{"compound": "(101)-oriented alpha-cristobalite SiO2 with 4.9 Q3 Si-OH surface sites per nm²", "system": "band of the Si-O stretch of OH bonded to Si (mixed with the bend of OH bonded to Si; motion of the slab's own bonds; the lower in wavenumber of 2 such; 2 modes per cell) at the reacting site before the step O-SiMe3* + AlMe2(OiPr) → O-AlMe(OiPr)* + SiMe4 (earlier: SiMe3(NMe2) binds at O-H and loses NMe2 as HNMe2), 1.6 nm² cell", "method": "rev-vdW-DF2", "remark": "not checked against measurements", "infrared intensity per cell for polarization perpendicular to the surface [km/mol]": 280}